DFT results

| formula | space group | case | functional | result |
|---|---|---|---|---|
| K2HgGeSe4 | I-42m | (100) surface, 4.0 Å film | PBEsol | VBM depth below vacuum 5.4 eV |
| LiLuTe2 | P-3m1 | - | PBEsol0 | calculated bandgap energy 2.3 eV |
| tetragonal ordered Mg<sub>0.2</sub>Cd<sub>0.8</sub>O (001) | I4/m | 9.2 Å thick | PBEsol | VBM depth below vacuum 4.9 eV |
| monoclinic Hf<sub>2</sub>Sn<sub>3</sub>S<sub>9</sub>Se | Cm | two-dimensional structure, 1 ML | TASK | VBM depth below vacuum 6.7 eV |